Simulation summary

Calculations on the 48 Ga atoms in indium gallium oxide (amorphous, 1 In per 2 Ga) (sample 7, generated by quenching, no defect introduced) with r2SCAN meta-GGA (remark: such values missed their lab check; a learned potential made the glass) yield a mean size of the quadrupole coupling C_Q of ⁷¹Ga (over all) of 16.9 MHz, a mean size of the quadrupole coupling C_Q of ⁷¹Ga (over the 31 bonded to 4 O) of 17.3 MHz, a mean size of the quadrupole coupling C_Q of ⁷¹Ga (over the 14 bonded to 5 O) of 16.4 MHz and a mean size of the quadrupole coupling C_Q of ⁷¹Ga (over the 3 bonded to 6 O) of 15.2 MHz.
Calculations on the aqueous cleavage of the Nb-O bond of NbO(OH)2-ONbO(OH)2 (a cluster model of Nb2O5) by OH⁻ (3 further explicit waters, etchant at 1 mol/L, hydrolysis) with PBE0-D3(BJ)/SMD//B3LYP-D4 (remark: this method missed its lab check; in ωB97M-V/SMD it lies below a neighboring minimum, so is no barrier from that side; includes the metal's uptake of water; the metal may hold too few waters; forms with a further bridge, which can be much lower, were left out) yield a Gibbs energy of the transition state relative to the separated reactants (Nb-O breaks, 25 °C) of -30.7 kJ/mol.
Calculations on an O atom (bonded to 2 In, 1 Ga and 1 Zn; 2.15 Å from the defect) at an O vacancy with one H 6.0 Å away (charge -1; as H on metal; the missing O was bonded to 1 In and 2 Ga; the metals nearest to the vacant site are In at 2.0 Å, Zn at 2.3 Å, Ga at 2.5 Å, Ga at 3.0 Å and In at 3.1 Å) in amorphous In-Ga-Zn oxide (In:Ga:Zn = 2:3:1) with HSE06 on r2SCAN geometries (remark: such values missed their lab check; a learned potential made the glass; it may ionize in a larger cell; metals trap two of the electrons, and in HSE06 such forms are almost never as stable as charge +1) yield a quadrupole coupling C_Q of ¹⁷O of 3.63 MHz.
Calculations on a Zn atom (bonded to 3 O; to 4 O without the defect; 2.18 Å from the defect) at an O vacancy (charge 0; the missing O was bonded to 1 Ga and 3 Zn; nearest metals Zn at 1.5 Å, Ga at 1.7 Å, Zn at 2.2 Å, Zn at 2.2 Å and Zn at 3.3 Å) in gallium zinc oxide (amorphous, 1 Ga per 2 Zn) with LAK on r2SCAN geometries (remark: such values missed their lab check; a learned potential made the glass) yield a quadrupole coupling C_Q of ⁶⁷Zn of 29.1 MHz.
Calculations on a free-standing 0.66 nm thick (110) film of Os2Al3 (I4/mmm) (3 atomic layers, 300 K, current along [1-10]) with r2SCAN meta-GGA (remark: not checked against measurements) yield a ballistic conductance per width (Fermi level shifted by -0.2 eV) of 5.79 G₀/nm, a ballistic conductance per width (Fermi level shifted by -0.1 eV) of 6.77 G₀/nm, a ballistic conductance per width (Fermi level shifted by +0.1 eV) of 6.20 G₀/nm and a ballistic conductance per width (Fermi level shifted by +0.2 eV) of 5.41 G₀/nm.
With B3LYP-D4/C-PCM, we obtain for the second transition state in the aqueous oxidation of the Si-Sb bond of SiH2(OH)-SbH2 (a cluster model of antimony-doped silicon) by H2O2 with HCl (3 further explicit waters, etchant at 1 mol/L, its parts already together, multistep oxidation; at this point: Sb-O forms, Si-Sb breaks, O-O breaks and 3 H transfers) a Si-Sb distance (bond to the leaving group) of 2.703 Å and a magnitude of the imaginary frequency of 548 cm-1.
With r2SCAN meta-GGA, we obtain for Zn diffusion in bulk fcc Ir (remark: this method missed its lab check) an activation energy including any defect formation of 4.11 eV.
With DD-RSH-CAM, we obtain for a Pb dopant on a Bi site (PbBi) in monoclinic BiSbTe3 (P2/m) (chemically ordered alloy) (remark: this method missed its lab check) a highest stable charge of 0.00 e and a lowest stable charge of -1 e.
With HISS, we obtain for O_i point defect near the interface of a-HfO2 on a-InGaZnO4 (interface 1, depth 0.0 Å (a-HfO2), coordinated by 2 O at charge +2 and by 1 Ga, 1 Hf, 1 Zn at charge -2) (remark: one site in one model; one charge is only metastable; the glass itself may hold the carrier; includes a wider rearrangement of the stack; the defect moves or rebonds away from this site; not converged with the cell's size; its depth differs with its charge; the same calculation in HSE06 missed its lab check) a transition level above valence band of amorphous InGaZnO4 (-1/-2) of 0.15 eV.
Calculations on a surface Ge atom (bonded to H, Si and Ge, and to N of the adsorbate; 1.6 Å below the adsorbate-free surface's top heavy atom) beside reacted NF3 (split into F2N (on Ge) and F (on Si)) on Si0.5Ge0.5(100), with OH on each dimer's Si and H on its Ge, on alternate sides of the row (coverage 0.82 per nm²) with HSE06 ΔSCF on r2SCAN+rVV10 geometries (remark: one random arrangement of the alloy; a 3p hole stands in for the 3d one; other products may be lower) yield a core-level Ge 3d5/2 binding energy (from the vacuum level of the adsorbate-free surface, calibrated to one measured line) of 34.27 eV and a core-level Ge 3d5/2 binding-energy shift (relative to the substrate's own line) of 0.85 eV.
With HSE06-D3(BJ) on r2SCAN+rVV10 geometries, we obtain for SnSSe over SnS2 (S, Sn and Se planes from the bottom up) at the AbC AcB/AbC BaC midpoint stacking (atomic planes listed from the bottom, A/B/C for anions, layers strained to share one in-plane unit cell) (remark: not checked against measurements) an electrostatic potential step (vacuum above minus below) of 317.2 mV.
Calculations on the band of the Si-Cl stretch of Cl bonded to Si (one mode per cell) at the reacting site after the step O-H* + SiMe3Cl → O-SiMe2Cl* + CH4 on a-SiO2 with 4.1 surface OH sites per nm² (1.5 nm² surface cell) with rev-vdW-DF2 (remark: such values missed their lab check in r2SCAN+rVV10; one small patch, and a learned potential made the glass; the product may have lower forms; less sure, as it couples to atoms that were held) yield a harmonic wavenumber of 446 cm-1.
With r2SCAN+rVV10 on rev-vdW-DF2 geometries, we obtain for an ordered monolayer of the amine C12H27N (R-NH2 → RNH2*, R = dodecyl) on bare ZrN(100) (3.18 molecules per nm², 1 per cell) (remark: this kind of calculation missed its lab check; such changes were mostly too negative) a change in work function on coating of -1.06 eV.
Calculations on the decomposition of surface-bound CHCCHCCHO to surface-bound CHCCHCCH and oxygen adatom on Rh(100) with harmonic transition-state theory on r2SCAN+rVV10//rev-vdW-DF2 (remark: the same calculation in rev-vdW-DF2 missed its lab check on barriers) yield a log10 of the forward rate constant in s⁻¹ (200 °C) of 0.5, a log10 of the forward rate constant in s⁻¹ (300 °C) of 2.7, a log10 of the forward rate constant in s⁻¹ (400 °C) of 4.3 and a log10 of the backward rate constant in s⁻¹ (300 °C, per site at unit coverages) of 3.2.
With HSE06 hybrid DFT, we obtain for the B-Al pair (BN–AlB) in h-BN (at the measured lattice, charge +3, spin 1/2, about Cs symmetry, nucleus: N with 3 B at 1.52 Å and 1 Al at 1.98 Å, 4.0 Å from the atom with the most spin) a principal ¹⁴N hyperfine value (smallest in size) of 9.02 MHz, a principal ¹⁴N hyperfine value (middle in size) of 9.12 MHz, a principal ¹⁴N hyperfine value (largest in size) of 12.3 MHz and a core-polarization part of the isotropic ¹⁴N hyperfine coupling of -0.83 MHz.
With r2SCAN meta-GGA, we obtain for cubic ruthenium silicide RuSi (Pm-3m) (fully relaxed (110)[1-10] shear deformation) a strain energy (at 1.4% shear strain) of 1.5 meV/atom, a strain energy (at 3.5% shear strain) of 9.3 meV/atom, a strain energy (at 7% shear strain) of 37.3 meV/atom and a strain energy (at 10.5% shear strain) of 81.7 meV/atom.